1. Sc3SbIn2F14 in Imm2: DFT (PBEsol) (remark: doubtful) average electron effective mass 3.87 mₑ
2. Sr2ZnAsPO8 in R3m: HSE06 hybrid DFT absorption edge at α = 10 μm⁻¹ 5.581 eV, R at 589 nm 8.060 %, refractive index at 589 nm 1.793, extinction coefficient at 589 nm 0.000, refractive index at 193 nm 1.944, extinction coefficient at 193 nm 0.244
3. AuGeSb in F-43m: HSE06 hybrid DFT cell volume per atom 23.4 Å3/atom
4. Sc2Cr2CSi2 in C2/m, +2% [001] uniaxial strain: DFT (PBEsol) calculated E_gap 0.00 eV